crystal	symmetry	case	functional	remark	(+1/0) transition level above the bulk valence band maximum for the defect at the dislocation core [eV]	(0/-1) transition level above the bulk valence band maximum for the defect at the dislocation core [eV]	charge transition level ε(+1/0) in the bulk, relative to the VBM [eV]	charge transition level ε(0/-1) in the bulk, relative to the VBM [eV]	charge transition level ε(-1/-2) in the bulk, relative to the VBM [eV]
silicon carbide	F-43m, no. 216	Cu on Si's site at the Si core of the 90° Shockley partial, Burgers vector 1/6⟨112⟩, line along ⟨110⟩, glide plane (111), core structure: glide set, with the double-period reconstruction, one defect per 12.3 Å of line	r2SCAN meta-GGA	not checked against measurements	0.67	1.37	0.08	1.10	1.68